Mg on the Zn site in As1 Ni1 Zn1 (F4̄3m, #216) (sublattice concentration 1/8) was studied in PBEsol, where its ΔE_sub equals -0.46 eV.
The (110) surface of BaRuCoO5 (C2/c) (10.4 Å film) was studied in PET-OMat-S (machine-learned potential), where its surface formation energy equals 0.43 J/m2.
Within HSE06, Fe2 Pd8 Sb1 (C2/m, #12) is found to have a total magnetic moment per atom of 0.77 μB per atom.
Co10 Fe1 Ni1 (Pmm2, #25) was studied in HSE06 (remark: doubtful: the cell isn't fully relaxed), where its DOS within ~0.4 eV of EF equals 0.325 states/eV per atom, its spin polarisation in the vicinity of the Fermi level equals -25.22 % and its largest atomic spin magnetic moment equals 3.260 Bohr magnetons.
Within SOGGA11, Hg on the Cd site (site 1 of 2) in Cd3 Mg1 Te4 (Pmm2, #25) (sublattice concentration 1/12) (remark: doubtful: it includes the strain energy of another functional's geometry) is found to have a ΔE_sub of 0.52 eV.
The (110) surface of Hf4MoPd (P4/mmm) (9.4 Å film) was studied in PBEsol, where its DOS within ~0.2 eV of EF equals 1.128 states/eV per atom.
Within SCAN+rVV10, Ga substituting for Be in orthorhombic BeSiN2 (Pna21) (1 in 8) is found to have a total magnetization of the cell of 0.999 Bohr magnetons and a largest atomic spin magnetic moment of 0.115 Bohr magnetons.
Within HSE06, Al3 As2 Ga3 Sb4 (Pmm2, #25) is found to have a theoretical largest Eg near the Fermi energy of 0.856 eV and a theoretical occupied-unoccupied gap of 0.856 eV.
Within HSE06, a C1 Ge9(112̄0) slab (R3m, #160) (thickness t = 5.8 Å) is found to have a theoretical energy gap of 0.00 eV.
Within r2SCAN, a neutral vacancy on the Br sublattice (site 2 of 2) in Br6 K2 Sn1 Sr1 (R3, #146) (30-atom supercell, elemental reference states) is found to have an E_form of 3.54 eV.
Ba1 Ca2 Pt1 Sr1 (P2/m, #10) was studied in MGGAC, where its DOS within ~0.4 eV of EF equals 0.679 states/eV per atom.
LaIn3Bi2 (C2/c) was studied in PBEsol, where its softest optical mode frequency at q = 0 (negative if unstable) equals 13.96 cm⁻¹.
Within HSE06+D3(BJ), Ag2TeCl6 (R-3) is found to have a theoretical energy gap of 3.35 eV.
a monoclinic zirconia(001) slab (thickness t = 10.4 Å) was studied in PBEsol, where its ionization potential (IP) equals 7.05 eV.
a Ba3 Ge4(100) slab (Immm, #71) (thickness t = 4.2 Å) was studied in r2SCAN, where its electron work function equals 2.78 eV.
Within OFR2, Co3 Mo1 Ru6 (P3m1, #156) (remark: doubtful: it includes the strain energy of another functional's geometry) is found to have an E_form of 0.12 eV/atom.
Within PBEsol, a Cu2 S5 Sr2 U1(010) slab (C2/m, #12) (thickness t = 7.8 Å) is found to have a mean nearest-neighbour (NN) spacing of 2.419 Å, a slab thickness d between the centres of the outermost atoms of 6.950 Å and a minimum interatomic distance of 2.187 Å.
Within r2SCAN, NiPtSi2 (Pmn21) is found to have a DOS within ~0.4 eV of EF of 0.269 states/eV per atom, a Voigt–Reuss–Hill shear modulus of 83.50 GPa, a Young's modulus (Voigt–Reuss–Hill average) of 217.4 GPa, a ΔE_mix vs. Pnma NiSi and Pnma PtSi of 13.83 meV per atom, a Poisson's ratio (Voigt–Reuss–Hill average) of 0.302 and an isotropic aggregate VP of 5.572 km s⁻¹.
Mn1 Se6 Sr2 Ti1 (P3̄m1, #164) was studied in PBEsol, where its volumetric mass density equals 5.371 g/cm^3, its mean nearest-neighbour (NN) spacing equals 2.625 Å, its lattice parameter a equals 6.802 Å, its c-axis length equals 5.802 Å and its Sr–neighbour distance averaged over the 12 closest atoms equals 3.437 Å.
Within r2SCAN+SOC, a Ge1 Nb1(001) slab (P2₁3, #198) (thickness t = 10.2 Å) is found to have a DOS within ~0.2 eV of EF of 0.438 states/eV per atom.
Within r2SCAN, a Fe1 Ir1 Ru1 Si1(110) slab (F4̄3m, #216) (thickness t = 8.3 Å) is found to have a DOS within ~0.2 eV of EF of 0.471 states/eV per atom, a spin polarisation in the vicinity of the Fermi level of 19.85 % and a largest atomic spin magnetic moment of 3.432 Bohr magnetons.
Within r2SCAN, a neutral vacancy on the vanadium sublattice (site 1 of 5) in Cu1 Ge3 V12 (Pmmm, #47) (simulation box of 32 atoms) is found to have a mean outward NN displacement Δr around the defect of -0.002 Å and a displacement d_max of the most displaced host atom of 0.271 Å.
Within r2SCAN+rVV10, Ca on the Mg site in Mg1 Ni2 Sc3 (P4/mmm, #123) (with 25% calcium) is found to have a DOS within ~0.4 eV of EF of 0.741 states/eV per atom.
Al2 Ga1 In1 O6 (C2/c, #15) was studied in PBEsol, where its bulk modulus B equals 116 GPa.